hydroxyl-terminated hexagonal La₂O₃(0001) with a surface OH density of 10.0 nm⁻², adsorbed product of the step O-H* + AlMe3 → O-AlMe2* + CH4, areal coverage of 0.83 per square nanometer; r²SCAN on r²SCAN+rVV10 geometries (remark: one of several forms of this termination; the surface is metastable, as it has a lower form; the product may have lower forms); ΔVL on adsorption with respect to the adsorbate-free substrate: 0.65 eV